DFT results

Compound, Symmetry, Case, Theory, Remark, Result
Mo3Al, Pm-3n, "H_i defect, another low site, H next to 3 Mo and 1 Al, 1.70 Å from the nearest ideal Mo site", RPBE on rescaled r2SCAN geometries, not checked against measurements, "energy above the r2SCAN ground-state configuration (H coordinated by 3 Mo and 1 Al, ZPE not included) 0.17 eV"
TiSi2, Fddd, "P_i defect, another low site, P takes a site of Si and pushes that atom out, P next to 5 Si and 5 Ti, host Si displaced off the lattice sites, 0.21 Å from the nearest ideal Si site", PBEsol on rescaled r2SCAN geometries, "not checked against measurements; a lower, broken-up form of the interstitial isn't counted", "relative energy (above r2SCAN's most stable site, which has P next to 4 Si and 4 Ti, host Si displaced off the lattice sites; without zero-point energy) -0.02 eV"
Ti2AlC, P63/mmc, "interstitial H, another low site, H next to 3 Al and 2 Ti, 1.76 Å from the nearest ideal Al site", r2SCAN+rVV10 on rescaled r2SCAN geometries, not checked against measurements, "energy above the r2SCAN ground-state configuration (H coordinated by 1 Al and 3 Ti, ZPE not included) 0.22 eV"
Ti, P63/mmc, "H_i defect, another low site, H next to 4 Ti, 1.76 Å from the nearest ideal Ti site", RPBE on rescaled r2SCAN geometries, not checked against measurements, energy relative to the most stable r2SCAN site (H with 6 Ti neighbors) excluding zero-point energy 0.06 eV
TiAl3, I4/mmm, "O_i defect, another low site, O next to 3 Al and 1 Ti, 1.61 Å from the nearest ideal Al site", r2SCAN+rVV10 on rescaled r2SCAN geometries, not checked against measurements, "energy above the r2SCAN ground-state configuration (O coordinated by 3 Al and 2 Ti, ZPE not included) 0.12 eV"
NiAl, Pm-3m, "C_i defect, another low site, C next to 2 Al and 4 Ni, 1.43 Å from the nearest ideal Al site", r2SCAN+rVV10 on rescaled r2SCAN geometries, not checked against measurements, "energy above the r2SCAN ground-state configuration (C coordinated by 2 Ni and 4 Al, ZPE not included) 0.01 eV"
TiAlN2, I41/amd, "H_i defect, another low site, H next to 1 N, 0.90 Å from the nearest ideal N site", r2SCAN+rVV10 on rescaled r2SCAN geometries, not checked against measurements, "relative energy (above r2SCAN's most stable site, which has H next to 2 Ti and 4 N and 2 Al; without zero-point energy) 0.12 eV"
IrAl, Pm-3m, "N_i defect, another low site, N next to 4 Al and 2 Ir, 1.50 Å from the nearest ideal Ir site", r2SCAN+rVV10 on rescaled r2SCAN geometries, "not checked against measurements; the real crystal is probably full of vacancies, unlike this ideal one", "energy above the r2SCAN ground-state configuration (N coordinated by 4 Al and 2 Ir, ZPE not included) 0.00 eV"
AuAl2, Fm-3m, "Cl_i defect, another low site, Cl next to 2 Al and 2 Au, host Al displaced off the lattice sites, 1.67 Å from the nearest ideal Al site", PBEsol on rescaled r2SCAN geometries, not checked against measurements, "energy relative to the most stable r2SCAN site (Cl with 4 Al and 1 Au neighbors, host Au displaced off the lattice sites) excluding zero-point energy 0.09 eV"
NiSi, Pnma, "interstitial F, another low site, F takes a site of Si and pushes that atom out, F next to 1 Si and 2 Ni, host Si displaced off the lattice sites, 0.64 Å from the nearest ideal Si site", PBEsol on rescaled r2SCAN geometries, not checked against measurements, "relative energy (above r2SCAN's most stable site, which has F next to 1 Si and 2 Ni, host Si displaced off the lattice sites; without zero-point energy) 0.18 eV"
Ta2N, P-31m, "O_i defect, another low site, O next to 4 Ta and 3 N, 1.64 Å from the nearest ideal Ta site", RPBE on rescaled r2SCAN geometries, not checked against measurements, "energy above the r2SCAN ground-state configuration (O coordinated by 6 Ta and 2 N, ZPE not included) 0.00 eV"